DFT results

crystal & space group & case & theory & remark & result & expt. \\
\hline
rhombohedral ordered Si$_{0.5}$Ge$_{0.5}$ & R$\bar{3}$m, #166 & - & hybrid DFT (HSE06) & - & calculated band gap 1.02 eV & Si0.5Ge0.5 (alloy, amorphous): optical gap = 1.43 eV (film, hydrogenated a-Si,Ge:H, about 50 at.% Ge, magnetron sputtered, Tauc plot) \\
tetragonal Mo$_{2}$CeCSi$_{2}$ & P4/mmm, #123 & +1% biaxial strain parallel to (110) & DFT (PBEsol) & - & energy relative to the unstrained cell 2.600 meV/atom; mean in-plane stress, positive in tension 2.958 GPa & - \\
orthorhombic Zr$_{2}$SrBaO$_{6}$ & Pmm2, #25 & [010] axis strained uniaxially by -1.5% & DFT (r2SCAN) & - & electron effective mass 0.85 m_e & - \\
Ga$_{3}$Se$_{2}$S & - & two-dimensional (2D) nanosheet, under an in-plane biaxial strain of -1.5% & DFT (PBE) & - & calculated smallest direct gap 2.404 eV & - \\
W3MoO12 & Pmm2 & - & CHGNet 0.3.0 (machine-learned potential) & without LO-TO splitting & highest zone-center phonon 1023 cm-1 & - \\
orthorhombic Pt$_{3}$Co$_{6}$TaTi$_{2}$ & Pmm2, #25 & - & PET-OMat-S (machine-learned potential) & without LO-TO splitting & highest zone-center phonon 281 cm-1 & - \\
orthorhombic PtSi & - & -3% biaxial strain parallel to (001) & DFT (PBE) & - & calculated band gap 0.00 eV & unstrained PtSi (B31, Pnma): band gap = 0 eV (a metal, no gap) \\
HfSi7C8 & P3m1 & - & GLLB-SC & - & hole mass (harmonic mean over directions) 0.881 m_e & - \\
6H-SiC & - & P63mc starting geometry (form 2) & DFT (LDA) & - & energy relative to the P3m1 structure -548.7 meV/atom & - \\
cubic Cu$_{7}$Ni & Fm$\bar{3}$m, #225 & - & DFT (PBEsol) & - & formation energy 0.00 eV/atom & - \\
fluorite-type IrO$_{2}$ & - & - & DFT (r2SCAN) & doubtful & energy relative to the rutile structure 469.4 meV/atom & - \\
Ga2Bi2Te3 & R-3m & - & PBE+D3(BJ) & - & calculated band gap 0.00 eV & - \\